Relaxed structures from a DFT study of these cases:
- N on O's site with added H near the interface of amorphous SiO2 on β-Ga2O3(-201)
- N on O's site near the interface of amorphous SiO2 on β-Ga2O3(-201)

They can include metastable forms and reference structures, such as a clean host or a free molecule. Learned potentials proposed many of the starting structures, and made any amorphous part.

A periodic cell (Ga60NO155Si33, charge +1), relaxed in r2SCAN:
249
Lattice="10.5862 0 0 0.3246 10.5813 0 0 0 27.0751" pbc="T T T"
Ga 4.097 6.854 0.318
Ga 7.995 0.608 0.381
Ga 10.268 2.901 0.659
Ga 1.759 4.779 0.7
O 9.785 1.118 0.847
O 3.512 5.183 0.858
O 5.824 7.192 0.911
O 8.053 9.411 0.91
O 1.433 3.041 1.129
O 8.962 6.54 1.061
O 2.071 0.341 1.222
Ga 6.377 8.857 1.329
O 10.762 8.892 1.279
O 6.948 1.657 1.425
O 3.035 8.016 1.402
O 4.12 2.399 1.492
O 6.299 4.494 1.473
O 5.137 10.132 1.531
O 9.078 3.868 1.599
O 0.837 5.986 1.713
Ga 4.56 4.11 2.226
Ga 0.153 0.095 2.29
Ga 5.322 1.231 2.348
Ga 7.446 3.253 2.321
Ga 6.589 6.123 2.338
Ga 9.034 8.478 2.29
Ga 2.478 2.114 2.419
Ga 1.475 7.564 2.441
Ga 3.525 9.629 2.423
Ga 9.695 5.473 2.55
O 7.202 8.014 2.989
O 0.789 1.541 3.329
O 1.706 9.334 3.343
O 9.529 10.07 3.283
O 2.982 3.697 3.42
O 5.082 5.699 3.4
O 10.042 7.3 3.432
O 3.486 0.762 3.47
O 5.789 2.891 3.469
O 7.958 5.328 3.466
O 6.366 0.121 3.658
O 8.53 2.296 3.685
O 4.535 8.566 3.693
O 10.71 4.399 3.768
O 2.313 6.561 3.814
Ga 8.036 0.62 4.19
Ga 10.229 2.696 4.223
Ga 1.842 4.839 4.242
Ga 4.044 6.896 4.265
Ga 6.198 9.061 4.268
Ga 1.541 9.441 5.233
Ga 3.407 0.958 5.31
Ga 5.602 3.095 5.271
Ga 7.78 5.234 5.304
Ga 9.943 7.334 5.298
O 5.086 1.43 5.895
O 7.281 3.572 5.902
O 9.458 5.673 5.931
O 1.031 7.793 5.883
O 3.21 9.864 5.869
O 0.052 0.055 6.034
O 6.593 6.443 6.023
O 8.737 8.53 6.01
O 7.889 0.734 6.078
O 2.239 2.162 6.08
O 10.082 2.827 6.104
O 4.445 4.273 6.09
O 1.674 4.94 6.116
O 3.857 7.058 6.117
O 6.026 9.186 6.096
Ga 6.101 0.377 7.127
Ga 0.689 1.579 7.099
Ga 8.304 2.471 7.109
Ga 2.879 3.695 7.093
Ga 10.501 4.563 7.13
Ga 5.058 5.825 7.08
Ga 2.084 6.689 7.1
Ga 7.216 7.941 7.099
Ga 4.242 8.822 7.118
Ga 9.396 10.059 7.054
O 9.499 1.224 8.138
O 3.288 5.436 8.121
O 5.473 7.579 8.106
O 2.705 8.215 8.14
O 7.631 9.695 8.098
O 4.859 10.371 8.123
O 6.751 1.909 8.184
O 1.093 3.329 8.175
O 8.948 3.965 8.211
O 0.543 6.092 8.168
O 1.697 0.513 8.343
O 6.096 4.787 8.323
O 8.246 6.849 8.339
O 10.421 8.958 8.265
O 3.877 2.643 8.361
Ga 1.518 9.41 8.848
Ga 5.553 3.131 8.876
Ga 7.777 5.173 8.929
Ga 9.945 7.296 8.854
Ga 3.382 0.964 8.953
Ga 9.378 1.312 10.002
Ga 0.953 3.422 10.042
Ga 3.146 5.549 9.963
Ga 5.334 7.686 9.954
Ga 7.495 9.812 9.956
O 9.23 10.176 10.419
O 4.824 6.016 10.511
O 7.044 8.112 10.486
O 0.463 1.76 10.63
O 2.616 3.924 10.64
O 2.025 6.795 10.732
O 9.821 7.322 10.738
O 4.268 8.919 10.739
O 1.36 9.452 10.706
O 5.951 0.321 10.758
O 3.2 1.169 10.782
O 5.457 3.337 10.752
O 7.643 5.207 10.819
O 10.354 4.554 10.973
N 8.217 2.282 11.252
Ga 8.033 7.003 11.628
Ga 6.324 1.925 11.675
Ga 0.523 6.166 11.666
Ga 2.708 8.398 11.684
Ga 10.282 9.204 11.659
Ga 5.771 4.994 11.831
Ga 1.576 0.726 11.895
Ga 4.716 10.479 11.928
Ga 3.594 2.856 11.977
Ga 8.774 4.043 12.025
O 7.991 1.278 12.462
O 8.733 8.685 12.601
O 4.849 1.619 12.747
O 6.372 6.598 12.656
O 3.027 10.013 12.693
O 10.546 0.127 12.751
O 0.73 7.847 12.839
O 4.236 4.46 12.88
O 2.02 2.322 12.954
O 1.445 5.189 13.019
O 8.983 5.898 12.979
O 3.586 7.302 12.969
O 6.956 3.834 13.15
O 5.778 9.445 13.377
Ga 9.479 1.328 13.522
O 9.791 3.107 13.467
Ga 3.107 5.696 13.624
Ga 0.954 3.573 13.75
Ga 5.236 7.667 13.656
Ga 7.477 9.088 13.744
Si 8.554 6.389 14.521
Si 0.644 7.814 14.466
Si 6.987 3.83 14.788
O 7.511 7.616 14.773
O 0.885 9.317 14.99
O 1.806 6.846 15.058
O 9.934 7.058 15.087
O 7.572 2.361 15.285
O 7.963 5.058 15.251
O 9.298 0.478 15.41
O 4.818 7.248 15.358
O 0.846 4.189 15.478
O 5.559 3.95 15.558
O 3.222 5.143 15.714
Si 1.594 5.499 15.992
Si 0.535 10.438 16.071
O 1.153 1.162 16.229
Si 8.065 1.235 16.32
O 3.283 2.746 16.412
Si 4.226 4.054 16.448
Si 4.818 8 16.746
O 6.914 0.225 16.812
O 3.871 9.343 16.822
O 6.342 8.434 17.155
Si 2.122 2.016 17.269
O 0.994 5.982 17.379
O 0.401 9.657 17.452
O 8.893 1.751 17.576
O 4.203 7.077 17.943
O 4.502 4.51 17.982
Si 6.737 9.741 18.001
O 8.004 4.105 18.148
O 2.964 1.03 18.2
O 1.293 2.974 18.281
Si 3.776 10.093 18.271
O 9.105 6.381 18.613
Si 10.726 6.276 18.728
Si 8.416 2.694 18.805
Si 4.842 5.885 18.82
O 6.441 6.13 18.815
O 5.342 10.14 18.781
Si 0.934 9.236 18.944
O 7.976 9.51 19.02
Si 7.863 5.44 19.067
O 2.535 9.418 19.101
O 0.649 7.691 19.265
O 7.079 2.081 19.484
Si 0.599 3.447 19.69
O 0.494 5.059 19.711
O 9.7 2.797 19.767
O 10.514 10.123 19.861
O 4.252 5.919 20.321
Si 8.972 9.776 20.295
O 7.905 4.955 20.607
Si 6.904 1.524 21.018
O 1.368 3.056 21.026
O 8.054 0.414 21.142
O 5.445 0.87 21.233
O 9.086 8.522 21.307
O 3.284 10.26 21.7
Si 4.358 5.591 21.93
O 7.289 2.732 22.007
Si 7.277 4.351 21.985
Si 4.101 0.801 22.139
O 3.506 2.283 22.133
O 5.715 4.73 22.107
Si 2.305 3.325 22.319
O 3.002 4.783 22.32
O 0.865 8.769 22.531
Si 9.805 8.631 22.773
Si 2.141 9.762 22.813
O 4.486 6.864 22.922
O 8.234 4.903 23.151
O 1.17 0.574 23.28
O 9.259 9.981 23.5
O 9.299 7.318 23.572
O 4.529 0.505 23.667
O 1.441 3.082 23.691
O 3.047 9.182 24.014
Si 8.243 6.197 24.13
O 6.705 6.618 24.25
Si 0.903 1.708 24.38
Si 5.2 7.176 24.383
O 5.517 8.76 24.629
Si 4.389 9.888 24.634
O 9.909 1.59 24.724
Si 8.982 0.232 24.89
O 8.701 5.775 25.604
O 4.261 6.687 25.589
O 7.665 0.717 25.661
O 1.656 1.416 25.8
O 9.921 9.698 25.913
O 4.072 10.467 26.113
O 10.8 7.226 26.311
O 1.798 9.365 26.338
Si 2.25 0.164 26.665
O 10.705 4.636 26.722
Si 0.362 8.775 26.701
Si 9.769 6.035 26.767

A periodic cell (Ga60NO155Si33, charge +1), relaxed in r2SCAN:
249
Lattice="10.5862 0 0 0.3246 10.5813 0 0 0 27.0751" pbc="T T T"
Ga 4.094 6.846 0.305
Ga 7.992 0.604 0.377
Ga 10.265 2.897 0.631
Ga 1.756 4.775 0.688
O 9.778 1.118 0.853
O 3.513 5.172 0.864
O 5.821 7.177 0.912
O 8.047 9.407 0.91
O 1.426 3.041 1.132
O 8.964 6.538 1.056
O 2.069 0.346 1.23
Ga 6.373 8.847 1.316
O 10.759 8.892 1.271
O 6.937 1.653 1.423
O 3.034 8.007 1.39
O 4.121 2.394 1.51
O 6.291 4.482 1.489
O 5.136 10.123 1.527
O 9.071 3.862 1.579
O 0.837 5.985 1.698
Ga 4.539 4.123 2.243
Ga 0.15 0.084 2.281
Ga 7.457 3.238 2.325
Ga 6.594 6.13 2.345
Ga 9.037 8.465 2.276
Ga 5.328 1.205 2.365
Ga 2.453 2.095 2.421
Ga 1.474 7.559 2.433
Ga 3.523 9.613 2.414
Ga 9.696 5.467 2.539
O 7.202 8 2.984
O 0.789 1.524 3.331
O 1.714 9.324 3.334
O 9.531 10.054 3.275
O 2.982 3.679 3.415
O 5.083 5.687 3.399
O 10.042 7.29 3.42
O 3.5 0.761 3.464
O 5.78 2.883 3.467
O 7.953 5.306 3.454
O 6.371 0.102 3.652
O 8.532 2.278 3.668
O 10.719 4.383 3.738
O 4.539 8.548 3.681
O 2.32 6.541 3.794
Ga 8.044 0.599 4.186
Ga 10.229 2.688 4.212
Ga 1.84 4.826 4.245
Ga 4.043 6.886 4.273
Ga 6.2 9.042 4.269
Ga 1.545 9.433 5.229
Ga 3.415 0.947 5.313
Ga 5.596 3.091 5.283
Ga 7.777 5.234 5.302
Ga 9.939 7.335 5.289
O 5.097 1.416 5.886
O 7.285 3.561 5.872
O 9.467 5.662 5.894
O 1.036 7.779 5.857
O 3.221 9.85 5.856
O 0.056 0.05 6.011
O 6.581 6.429 6.021
O 8.727 8.528 5.99
O 7.89 0.725 6.059
O 2.26 2.152 6.087
O 10.095 2.822 6.08
O 4.436 4.266 6.084
O 1.682 4.924 6.107
O 3.85 7.038 6.115
O 6.015 9.172 6.092
Ga 9.397 10.052 7.044
Ga 6.107 0.366 7.127
Ga 0.696 1.568 7.088
Ga 8.309 2.469 7.081
Ga 2.892 3.679 7.123
Ga 10.508 4.558 7.109
Ga 5.055 5.801 7.105
Ga 2.084 6.677 7.094
Ga 7.207 7.934 7.104
Ga 4.239 8.806 7.123
O 9.505 1.223 8.086
O 3.279 5.419 8.129
O 0.542 6.089 8.133
O 5.449 7.554 8.104
O 2.691 8.211 8.122
O 7.619 9.687 8.083
O 4.864 10.361 8.13
O 6.778 1.887 8.176
O 1.107 3.322 8.158
O 8.952 3.966 8.166
O 10.424 8.955 8.244
O 1.704 0.502 8.332
O 6.098 4.734 8.321
O 8.253 6.835 8.294
O 3.924 2.623 8.387
Ga 9.946 7.287 8.836
Ga 7.777 5.166 8.91
Ga 1.516 9.403 8.864
Ga 3.382 0.954 8.969
Ga 5.605 3.078 8.972
Ga 9.298 1.371 9.932
Ga 0.952 3.428 10.027
Ga 3.135 5.521 9.982
Ga 5.276 7.667 9.964
Ga 7.444 9.827 9.952
O 6.988 8.11 10.417
O 9.177 10.224 10.379
O 4.826 5.966 10.492
O 0.42 1.762 10.568
O 2.64 3.866 10.616
O 9.828 7.323 10.691
O 4.18 8.922 10.69
O 1.333 9.434 10.707
O 5.974 0.38 10.815
O 3.152 1.132 10.799
O 5.599 3.261 10.832
O 7.65 5.252 10.777
O 2.024 6.768 10.751
O 10.375 4.596 10.908
N 8.295 2.33 11.251
Ga 7.981 7.05 11.611
Ga 10.215 9.176 11.61
Ga 0.495 6.184 11.699
Ga 2.678 8.348 11.732
Ga 1.46 0.716 11.898
Ga 8.772 4.125 11.922
Ga 5.745 4.925 11.857
Ga 4.696 10.445 11.935
Ga 6.459 1.869 11.993
Ga 3.534 2.83 12.036
O 8.645 8.655 12.48
O 6.355 6.508 12.632
O 10.375 0.168 12.658
O 2.947 10.016 12.673
O 4.767 1.596 12.768
O 0.706 7.865 12.826
Ga 9.092 1.404 12.925
O 1.926 2.305 12.932
O 4.175 4.441 12.864
O 8.957 5.94 12.942
O 1.42 5.151 13.01
O 3.632 7.295 13.004
O 6.898 3.714 13.197
O 5.694 9.383 13.186
O 7.459 0.729 13.398
O 9.676 3.103 13.358
Ga 7.477 9.505 13.579
Ga 0.834 3.541 13.748
Ga 3.072 5.709 13.651
Ga 5.365 7.652 13.729
Si 8.404 6.561 14.423
O 7.367 7.838 14.538
Si 0.549 7.888 14.463
Si 6.949 3.873 14.851
O 0.863 9.386 14.941
O 9.766 7.228 15.035
O 1.653 6.851 15.05
O 7.777 5.254 15.173
O 4.784 7.242 15.395
O 7.629 2.55 15.512
O 5.469 3.982 15.538
O 0.713 4.194 15.454
O 9.227 0.379 15.611
O 3.115 5.155 15.672
Si 1.475 5.499 15.97
Si 0.459 10.44 16.098
O 1.109 1.15 16.29
Si 8.072 1.261 16.382
O 3.195 2.784 16.424
Si 4.143 4.085 16.437
Si 4.811 8.036 16.764
O 3.864 9.379 16.836
O 6.82 0.348 16.873
O 6.34 8.482 17.136
Si 2.074 2.008 17.303
O 0.908 5.96 17.378
O 0.487 9.545 17.431
O 8.872 1.719 17.7
O 4.425 4.565 17.961
O 4.199 7.136 17.983
Si 6.716 9.797 17.994
O 2.972 1.057 18.225
O 8.057 4.145 18.167
O 1.251 2.965 18.324
Si 3.772 10.114 18.294
O 9.093 6.437 18.691
Si 4.823 5.912 18.818
O 6.425 6.126 18.791
Si 10.713 6.283 18.766
O 5.329 10.137 18.82
Si 8.405 2.728 18.855
Si 0.964 9.211 18.944
O 7.965 9.536 19.004
Si 7.854 5.468 19.086
O 2.555 9.434 19.148
O 0.705 7.667 19.311
O 7.031 2.197 19.541
Si 0.573 3.452 19.729
O 0.488 5.065 19.743
O 10.521 10.113 19.829
O 9.668 2.832 19.854
O 4.263 5.917 20.334
Si 8.972 9.807 20.258
O 7.853 4.981 20.628
Si 6.905 1.562 21.04
O 8.07 0.461 21.102
O 1.367 3.062 21.058
O 5.453 0.891 21.267
O 9.07 8.566 21.3
O 3.278 10.299 21.725
Si 4.353 5.603 21.94
Si 7.26 4.36 22.009
O 7.288 2.742 22.07
Si 4.106 0.829 22.161
O 3.511 2.311 22.185
O 5.697 4.734 22.164
Si 2.302 3.349 22.34
O 2.991 4.811 22.342
O 0.854 8.803 22.537
Si 9.792 8.67 22.756
Si 2.133 9.791 22.82
O 4.483 6.888 22.926
O 8.234 4.931 23.157
O 1.156 0.595 23.311
O 9.249 10.02 23.495
O 9.286 7.362 23.573
O 4.537 0.513 23.688
O 1.436 3.111 23.72
O 3.035 9.203 24.024
Si 8.24 6.229 24.12
O 6.704 6.646 24.265
Si 0.892 1.737 24.395
Si 5.191 7.184 24.386
Si 4.378 9.902 24.644
O 5.494 8.763 24.678
O 9.9 1.618 24.756
Si 8.973 0.254 24.887
O 8.702 5.798 25.596
O 4.254 6.664 25.586
O 7.655 0.729 25.666
O 1.638 1.444 25.826
O 9.908 9.709 25.912
O 4.061 10.493 26.124
O 10.806 7.232 26.309
O 1.789 9.382 26.342
Si 2.238 0.182 26.665
O 10.704 4.636 26.712
Si 0.355 8.786 26.689
Si 9.771 6.042 26.754

A periodic cell (Ga60NO155Si33, charge +2, net moment 1 μB), relaxed in r2SCAN:
249
Lattice="10.5862 0 0 0.3246 10.5813 0 0 0 27.0751" pbc="T T T"
Ga 4.104 6.848 0.3
Ga 8.001 0.603 0.373
Ga 10.288 2.898 0.622
Ga 1.765 4.788 0.703
O 9.786 1.122 0.855
O 3.527 5.175 0.887
O 5.828 7.186 0.908
O 8.057 9.413 0.923
O 1.46 3.037 1.124
O 8.96 6.531 1.06
O 2.092 0.373 1.219
Ga 6.381 8.85 1.312
O 10.764 8.895 1.276
O 6.932 1.649 1.42
O 3.043 8.014 1.385
O 6.293 4.496 1.495
O 5.152 10.143 1.525
O 4.162 2.416 1.557
O 9.094 3.859 1.575
O 0.842 5.995 1.703
Ga 0.138 0.08 2.284
Ga 7.464 3.248 2.283
Ga 4.566 4.238 2.301
Ga 6.636 6.141 2.332
Ga 9.044 8.466 2.287
Ga 5.401 1.145 2.44
Ga 1.48 7.568 2.437
Ga 3.527 9.623 2.395
Ga 2.383 2.098 2.473
Ga 9.707 5.47 2.544
O 7.214 7.999 2.983
O 0.756 1.529 3.345
O 1.725 9.343 3.329
O 9.539 10.054 3.291
O 3.514 0.812 3.443
O 5.702 2.863 3.443
O 2.992 3.692 3.383
O 5.116 5.736 3.423
O 10.052 7.294 3.428
O 7.971 5.306 3.457
O 6.407 0.079 3.684
O 8.504 2.286 3.666
O 0.151 4.377 3.732
O 4.554 8.58 3.672
O 2.343 6.541 3.78
Ga 8.074 0.6 4.225
Ga 10.195 2.707 4.232
Ga 1.847 4.84 4.252
Ga 4.047 6.927 4.281
Ga 6.224 9.015 4.291
Ga 1.535 9.449 5.235
Ga 3.407 0.963 5.322
Ga 5.582 3.093 5.287
Ga 7.773 5.24 5.305
Ga 9.938 7.341 5.302
O 3.22 9.861 5.834
O 5.097 1.415 5.872
O 7.274 3.561 5.858
O 9.463 5.665 5.901
O 1.041 7.786 5.852
O 0.043 0.062 6.021
O 6.586 6.454 6.008
O 8.727 8.539 5.997
O 7.894 0.738 6.086
O 2.231 2.174 6.054
O 10.068 2.831 6.098
O 4.425 4.286 6.065
O 1.671 4.943 6.107
O 3.853 7.069 6.117
O 6.024 9.182 6.103
Ga 6.098 0.376 7.143
Ga 0.682 1.584 7.102
Ga 8.294 2.475 7.117
Ga 2.867 3.701 7.104
Ga 10.489 4.57 7.135
Ga 5.051 5.831 7.087
Ga 2.077 6.698 7.108
Ga 7.214 7.943 7.115
Ga 4.239 8.828 7.128
Ga 9.395 10.062 7.073
O 9.499 1.229 8.137
O 3.283 5.44 8.116
O 0.534 6.101 8.149
O 5.47 7.578 8.106
O 2.696 8.229 8.124
O 7.63 9.699 8.102
O 4.849 10.38 8.11
O 6.74 1.918 8.168
O 1.088 3.332 8.165
O 8.932 3.976 8.189
O 10.428 8.95 8.248
O 1.704 0.51 8.319
O 3.881 2.637 8.338
O 6.1 4.777 8.295
O 8.254 6.843 8.32
Ga 5.547 3.134 8.889
Ga 7.768 5.178 8.938
Ga 9.943 7.299 8.869
Ga 1.514 9.418 8.859
Ga 3.378 0.969 8.963
Ga 9.385 1.309 10.012
Ga 0.957 3.422 10.047
Ga 3.147 5.551 9.971
Ga 5.336 7.684 9.965
Ga 7.499 9.812 9.973
O 9.242 10.168 10.407
O 4.834 6.005 10.493
O 7.053 8.103 10.468
O 0.478 1.752 10.613
O 2.627 3.915 10.624
O 2.019 6.799 10.717
O 9.82 7.32 10.74
O 4.266 8.922 10.729
O 1.359 9.452 10.707
O 5.951 0.328 10.752
O 3.202 1.17 10.784
O 5.461 3.337 10.752
O 7.643 5.207 10.816
O 10.354 4.557 10.96
N 8.223 2.282 11.249
Ga 8.03 7.005 11.637
Ga 6.329 1.929 11.687
Ga 0.525 6.165 11.671
Ga 2.708 8.398 11.686
Ga 10.283 9.207 11.674
Ga 5.769 4.994 11.84
Ga 1.577 0.73 11.907
Ga 4.719 10.479 11.934
Ga 3.593 2.861 11.99
Ga 8.777 4.042 12.027
O 7.997 1.276 12.454
O 6.367 6.604 12.644
O 8.72 8.694 12.595
O 10.541 0.137 12.748
O 4.848 1.62 12.749
O 3.029 10.012 12.691
O 0.73 7.849 12.838
O 4.231 4.466 12.878
O 2.017 2.326 12.951
O 1.453 5.184 13.01
O 8.984 5.896 12.976
O 3.59 7.295 12.953
O 6.954 3.829 13.144
O 5.784 9.444 13.37
Ga 9.472 1.329 13.54
O 9.794 3.106 13.46
Ga 3.107 5.703 13.647
Ga 5.234 7.67 13.656
Ga 0.953 3.577 13.756
Ga 7.479 9.085 13.762
Si 8.558 6.381 14.524
Si 0.646 7.813 14.468
Si 6.987 3.822 14.787
O 7.507 7.601 14.77
O 0.887 9.316 14.989
O 1.808 6.839 15.052
O 9.934 7.057 15.085
O 7.97 5.047 15.246
O 7.576 2.352 15.276
O 9.3 0.474 15.408
O 4.802 7.247 15.351
O 0.841 4.193 15.48
O 5.56 3.948 15.553
O 3.222 5.14 15.714
Si 1.594 5.498 16
Si 0.54 10.433 16.076
O 1.156 1.158 16.227
Si 8.067 1.232 16.322
O 3.285 2.743 16.401
Si 4.228 4.049 16.448
Si 4.808 7.996 16.744
O 6.917 0.221 16.811
O 3.858 9.336 16.825
O 6.335 8.432 17.137
Si 2.129 2.013 17.265
O 0.996 5.989 17.383
O 0.401 9.651 17.454
O 8.902 1.751 17.571
O 4.202 7.069 17.941
O 4.503 4.503 17.982
Si 6.734 9.732 17.994
O 8.028 4.108 18.147
O 2.975 1.031 18.197
O 1.301 2.976 18.273
Si 3.773 10.09 18.273
O 9.114 6.386 18.627
Si 10.734 6.276 18.74
Si 8.436 2.696 18.804
Si 4.847 5.881 18.818
O 6.446 6.125 18.804
O 5.341 10.128 18.78
Si 0.931 9.237 18.951
O 7.971 9.493 19.013
Si 7.87 5.441 19.067
O 2.531 9.429 19.111
O 0.659 7.69 19.278
O 7.093 2.085 19.475
Si 0.616 3.443 19.687
O 0.507 5.055 19.717
O 9.717 2.791 19.771
O 10.5 10.12 19.864
O 4.264 5.917 20.324
Si 8.957 9.766 20.291
O 7.897 4.955 20.607
Si 6.894 1.529 21.003
O 1.407 3.041 21.012
O 8.016 0.393 21.142
O 5.412 0.917 21.199
O 9.079 8.515 21.31
O 3.266 10.284 21.712
Si 4.36 5.591 21.931
O 7.29 2.727 22.003
Si 7.273 4.346 21.982
Si 4.104 0.805 22.147
O 5.712 4.728 22.124
O 3.498 2.279 22.247
Si 2.299 3.334 22.331
O 3 4.79 22.325
O 0.857 8.778 22.544
Si 9.797 8.629 22.771
Si 2.131 9.773 22.821
O 4.49 6.865 22.932
O 8.229 4.901 23.151
O 1.154 0.576 23.314
O 9.245 9.979 23.502
O 4.602 0.438 23.64
O 9.295 7.321 23.584
O 1.392 3.107 23.686
O 3.043 9.191 24.02
Si 8.241 6.192 24.126
O 6.707 6.62 24.273
Si 0.866 1.734 24.375
Si 5.191 7.148 24.4
Si 4.39 9.883 24.638
O 9.873 1.606 24.727
O 5.478 8.722 24.741
Si 8.96 0.237 24.88
O 8.708 5.758 25.601
O 4.248 6.604 25.588
O 7.644 0.712 25.666
O 1.603 1.456 25.82
O 9.911 9.716 25.922
O 4.05 10.536 26.092
O 10.797 7.233 26.313
O 1.792 9.383 26.346
Si 2.226 0.195 26.647
O 10.725 4.636 26.72
Si 0.355 8.785 26.691
Si 9.771 6.033 26.757
